Computed values

r2SCAN ΔSCF run on GaAs, gallium-site magnesium adjacent to gallium-site silicon, charge 0, atom: Mg with 4 As at 2.53 to 2.57 Å, part of the defect (remark: such values missed their lab check, which had only other elements; one k-point can split like atoms by about 0.3 eV; the frozen core may make Mg's shifts 10 to 20% too large) finished: core-level Mg 2p binding-energy shift (relative to Mg on Ga's site at charge -1) = 0.31 eV, initial-state part of the Mg 2p shift (relative to Mg on Ga's site at charge -1) = 0.30 eV, final-state (screening) part of the Mg 2p shift (relative to Mg on Ga's site at charge -1) = 0.01 eV
PBEsol ΔSCF on r2SCAN geometries run on baddeleyite-type HfO2, hafnium-site magnesium adjacent to hafnium-site yttrium, charge -1, atom: Mg with 7 O at 2.03 to 2.29 Å, part of the defect (remark: such values missed their lab check, which had only other elements; the frozen core may make Mg's shifts 10 to 20% too large) finished: core-level Mg 2p binding-energy shift (relative to Mg on Hf's site at charge -2) = 0.44 eV